| formula | system | functional | remark | longest C–O bond in the adsorbed species [Å] | Mo–N bond length in the adsorbate [Å] | N–O bond length in the adsorbate [Å] |
|---|---|---|---|---|---|---|
| MoCp(CO)2(NO) adsorbed on Mo(110) precovered with 4.6 NH per nm² | periodic surface cell of 1.75 square nanometres | rev-vdW-DF2 | an adsorbed state may be short-lived | 1.38 | 2.16 | 1.40 |